Simulation summary

At the r²SCAN level, AgZnIn$_{2}$ (space group R$\bar{3}$m, rhombohedral) shows a mean atomic volume of 20.6 Å³/atom.
According to PET-OMat-S (machine-learned potential), Rb3ReH6 (space group Fm-3m) has a mean atomic volume of 18.1 Å³/atom.
At the r²SCAN level, palladium(II) selenide (PdSe) (space group P6$_{3}$/mmc, hexagonal) shows an average DOS within approximately ±0.2 eV of the Fermi level of 0.488 states/eV per atom.
At the HSE06 level, Hg$_{3}$Zn$_{2}$Se$_{5}$ (space group Cm, monoclinic) (+2% axial strain in the [100] direction) shows a theoretical bandgap of 0.57 eV.